Calculated properties

LiCu3TiTe4 (P-43m) by r2SCAN -> formation energy E_f of the most favorable swap defect between two different elements 0.58 eV
Nd4NiMn3O12 (P-1) by r2SCAN+U (remark: 4f moments left out) -> maximum local magnetic moment 3.36 μ_B, J_s 0.65 T, magnetic energy difference ΔE = E_other − E_FM (lowest-energy other order) 16 meV per magnetic atom
10H-ZnS, start: r²SCAN by GW (G0W0 from r2SCAN) -> calculated E_g 3.68 eV [measured: ZnS (sphalerite, F-43m): band gap = 3.6 eV]
PbAl2S4(010) surface (Cccm) by r2SCAN -> IP 5.80 eV
Sr4Zn3Ge (Pmm2) by r2SCAN -> compression modulus 29 GPa
PtSnTe (Pca2_1) by r2SCAN+rVV10 -> V/N 23.1 Å3/atom
Zr2Ru (Fd-3m) by r2SCAN -> magnetic moment 0.00 μB/atom
CaGa2Se4 (P-3m1) by r2SCAN+rVV10 -> compression modulus 35 GPa
Gd2OSeF2 (P6_3/m) by r2SCAN -> ΔE_f -3.67 eV per atom
Ag2CuSbTe4(101) surface (I-42m) by r2SCAN -> surface energy per unit area 0.22 J/m^2
ScWO4 (P-1) by HSE06+D3 -> magnetic moment 0.00 μB/atom
CaZn2P2 (P-3m1) by r2SCAN -> optical dielectric constant calculated with r2SCAN 9.64
Hg3BeTe4(100) surface (P-43m) by r2SCAN+rVV10 (remark: about 0.3 eV more on a face of like energy) -> electron affinity (semilocal DFT) 4.45 eV, semilocal IP 4.95 eV
MgP2O6 (C2/c) by r2SCAN+rVV10 -> compression modulus 69 GPa
KAg3Te2 (C2/m) by r2SCAN+rVV10 -> ΔE_f -0.43 eV per atom
V2Ga5 (P4/mbm) by r2SCAN+rVV10 -> magnetic moment 0.00 μB/atom
GdNi2Sn(110) surface (Fm-3m), slab: large by RPBE -> COOH adsorption energy (RPBE) -1.74 eV, HCOO adsorption energy (RPBE) -2.74 eV, difference in adsorption energies ΔΔE_ads(COOH − HCOO) at the RPBE level 1.004 eV
ScIn(BO3)2 (R-3) by r2SCAN -> ΔE_f -2.78 eV per atom
Li2PtGe2 (Immm) by r2SCAN -> V/N 17.2 Å3/atom
TiRhZn (P-3m1), (11-20) surface, slab: large by RPBE -> CO adsorption energy (RPBE) -1.687 eV
GeTeS (P2_1/c) by r2SCAN+rVV10, without spin-orbit coupling, at 300 K -> conduction-band density of states effective mass 1.77 m0, hole density-of-states effective mass 4.08 m0
Ta4Fe4Si7 (I4/mmm) by r2SCAN -> G 132 GPa, Young's modulus 326 GPa
Co8N (Fm-3m) by r2SCAN -> crystal density 8.75 g/cm^3, signed distance to the hull of all other phases (positive above) 86 meV atom⁻¹, cohesive energy 4.65 eV per atom, density of states at the Fermi level 0.77 per eV per atom
ZrMnP (Pnma) by r2SCAN -> ΔE_f -1.10 eV per atom
CaAg2O4 (I4_1/a) by HSE06 -> calculated E_g 2.59 eV
CoSbS (Pbca), (001) surface, no spin by r2SCAN+rVV10 -> IP 5.33 eV
Ca2Pd3Cu(21-31) surface (R-3m) by r2SCAN -> work function Φ 3.24 eV
Cd2OS (I-42d) by r2SCAN -> crystal density 5.59 g/cm^3, signed distance to the hull of all other phases (positive above) 72 meV atom⁻¹, cohesive energy 2.95 eV per atom
Ba4Mo3O10 (I4/mmm) by r2SCAN -> ΔE_f -2.67 eV per atom
uvarovite (Ca3Cr2Si3O12) by r2SCAN+U -> crystal density 3.84 g/cm^3, signed distance to the hull of all other phases (positive above) -31 meV atom⁻¹ [measured: density = 3.77 g/cm³ (uvarovite)]
CoNbO4 (I4_1md) by r2SCAN -> calculated minimum vertical gap between the valence and conduction bands 1.38 eV
ordered CuGaTe0.5Se1.5 (C2) by DD-r2SCANH with spin-orbit coupling -> calculated E_g 1.10 eV